1. α-cristobalite SiO2(101) with 4.9 F per nm², after adsorbing 0.6 HF per nm², 1.63 nm² cell: r2SCAN+rVV10 (remark: a rebuilt layer, which a real surface needn't reach; from a provisional projection) ⟨ICOHP⟩ of intact Si–O back bonds, before modification, surface Si sites taking up 1 added F -9.08 eV, ⟨ICOHP⟩ of intact Si–O backbonds, after modification, surface Si with 1 added F -9.18 eV
2. initially clean monoclinic HfO2(-111) with 6.9 O per nm² each replaced by 2 Cl, 1.31 nm² cell: r2SCAN+rVV10 (remark: a rebuilt layer, which a real surface needn't reach; from a provisional projection) ⟨ICOHP⟩ of intact Hf–O back bonds, before modification, surface Hf sites taking up 2 added Cl -4.17 eV, ⟨ICOHP⟩ of intact Hf–O backbonds, after modification, surface Hf with 2 added Cl -4.72 eV
3. initially bare a-InGaZnO4 with 6.0 HCl adsorbed per nm², 1.16 nm² cell: r2SCAN+rVV10 (remark: a rebuilt layer, which a real surface needn't reach; from a provisional projection; one patch of a glass that a learned potential made) ⟨ICOHP⟩ of intact In–O back bonds, before modification, surface In sites taking up 1 added Cl -4.43 eV, ⟨ICOHP⟩ of intact In–O backbonds, after modification, surface In with 1 added Cl -3.71 eV
4. hydroxylated α-Al2O3(0001) (15.3 nm⁻² bridging OH) with 4.4 nm⁻² adsorbed HF, 1.37 nm² cell: r2SCAN+rVV10 (remark: a rebuilt layer, which a real surface needn't reach; from a provisional projection) ⟨ICOHP⟩ of intact Al–O back bonds, before modification, surface Al sites taking up 1 added F -4.79 eV, ⟨ICOHP⟩ of intact Al–O backbonds, after modification, surface Al with 1 added F -4.89 eV
5. initially clean rutile TiO2(110) with 0.9 O atoms per nm² each replaced by 2 Br atoms, 1.15 nm² cell: r2SCAN+rVV10 (remark: a rebuilt layer, which a real surface needn't reach; from a provisional projection; sensitive to the slab's thickness) ⟨ICOHP⟩ of intact Ti–O back bonds, before modification, surface Ti sites taking up 1 added Br -3.94 eV, ⟨ICOHP⟩ of intact Ti–O backbonds, after modification, surface Ti with 1 added Br -4.34 eV
6. initially clean bixbyite In2O3(111) with 6.8 O atoms per nm² each replaced by 2 Br, 1.78 nm² cell: r2SCAN+rVV10 (remark: a rebuilt layer, which a real surface needn't reach; from a provisional projection) ⟨ICOHP⟩ of intact In–O back bonds, before modification, surface In sites taking up 1 added Br -3.50 eV, ⟨ICOHP⟩ of intact In–O backbonds, after modification, surface In with 1 added Br -3.66 eV
7. initially bare wurtzite ZnO(10-10), after adsorbing 17.9 H per nm², 1.34 nm² cell: r2SCAN+rVV10 (remark: a rebuilt layer, which a real surface needn't reach; from a provisional projection) ⟨ICOHP⟩ of intact Zn–O back bonds, before modification, surface Zn sites taking up 1 added H -2.20 eV, ⟨ICOHP⟩ of intact Zn–O backbonds, after modification, surface Zn with 1 added H -1.97 eV
8. restructured bare (010) surface of β-Ga2O3 following adsorption of 15.3 molecules of HCl per square nanometer, 1.37 nm² cell: r2SCAN+rVV10 (remark: a rebuilt layer, which a real surface needn't reach; from a provisional projection) average ICOHP of the intact Ga–O back bonds before surface modification (lifted surface Ga bonded to 2 added Cl) -5.23 eV, average ICOHP of the intact Ga–O back bonds after modification for a lifted surface Ga atom bonded to 2 added Cl -5.09 eV
9. hydroxylated monoclinic ZrO2(-111), with 4.5 bridging OH per nm², after replacing 0.8 OH per nm² by Cl, 1.33 nm² cell: r2SCAN+rVV10 (remark: from a provisional projection) ⟨ICOHP⟩ of intact Zr–O back bonds, before modification, surface Zr sites taking up 1 added Cl -3.87 eV, ⟨ICOHP⟩ of intact Zr–O backbonds, after modification, surface Zr with 1 added Cl -4.00 eV
10. La2O3 (0001) facet (hexagonal phase, hydroxylated with OH, rearranged) after an areal HCl uptake of 0.8 nm⁻², 1.20 nm² cell: r2SCAN+rVV10 (remark: from a provisional projection) ⟨ICOHP⟩ of intact La–O back bonds, before modification, surface La sites taking up 1 added Cl -3.46 eV, ⟨ICOHP⟩ of intact La–O backbonds, after modification, surface La with 1 added Cl -3.07 eV
11. hydroxylated cubic bixbyite Y2O3(111) (initial bridging OH density 3.1 nm⁻²) at an adsorbed HF coverage of 1.0 nm⁻², 1.94 nm² cell: r2SCAN+rVV10 (remark: from a provisional projection) ⟨ICOHP⟩ of intact Y–O back bonds, before modification, surface Y sites taking up 1 added F -3.48 eV, ⟨ICOHP⟩ of intact Y–O backbonds, after modification, surface Y with 1 added F -3.20 eV
12. hydroxylated rutile SnO2(110), with 4.7 terminal OH and 4.7 bridging OH per nm², after adsorbing 3.1 HF per nm², 1.29 nm² cell: r2SCAN+rVV10 (remark: from a provisional projection; sensitive to the slab's thickness) ⟨ICOHP⟩ of intact Sn–O back bonds, before modification, surface Sn sites taking up 1 added F -4.54 eV, ⟨ICOHP⟩ of intact Sn–O backbonds, after modification, surface Sn with 1 added F -4.65 eV
13. initially clean α-MoO3(010) surface with 5.4 O atoms per nm² each replaced by 2 F, 1.29 nm² cell: r2SCAN+rVV10 (remark: a rebuilt layer, which a real surface needn't reach; from a provisional projection; the slab may be too thin) ⟨ICOHP⟩ of intact Mo–O back bonds, before modification, surface Mo sites taking up 1 added F -5.71 eV, ⟨ICOHP⟩ of intact Mo–O backbonds, after modification, surface Mo with 1 added F -5.84 eV
14. HF-covered MgO(100) (11.4 HF/nm², initially bare), 1.41 nm² cell: r2SCAN+rVV10 (remark: a rebuilt layer, which a real surface needn't reach; from a provisional projection) average ICOHP of the intact Mg–O back bonds before surface modification (lifted surface Mg bonded to 2 added F) -1.41 eV, average ICOHP of the intact Mg–O back bonds after modification for a lifted surface Mg atom bonded to 2 added F -1.29 eV
15. initially bare NiO(100), after replacing 0.7 O per nm² by 2 Cl each, 1.38 nm² cell: r2SCAN+rVV10 (remark: from a provisional projection) ⟨ICOHP⟩ of intact Ni–O back bonds, before modification, surface Ni sites taking up 1 added Cl -1.76 eV, ⟨ICOHP⟩ of intact Ni–O backbonds, after modification, surface Ni with 1 added Cl -1.76 eV